Calculated properties

monoclinic yttrium scandium aluminum nitride YSc₄AlN₆ in C2/m
functional: r²SCAN+D3(BJ)
harmonic average of the effective mass of holes over crystal directions: 0.367 m0

monoclinic BaPbHfZrO₆ in Cm
functional: DFT-r2SCAN
remark: doubtful
harmonic average of the effective mass of holes over crystal directions: 1.157 m0

rhombohedral hafnium platinum sulfide HfPt₂S₆ in R-3, 2D sheet, 3-layer-thick film
functional: r²SCAN+D3(BJ)
harmonic average of the effective mass of holes over crystal directions: 0.854 m0

trigonal SnZnSSe in P3m1, 2D sheet, 1 layer thick
functional: DFT (LDA)
harmonic average of the effective mass of holes over crystal directions: 1.879 m0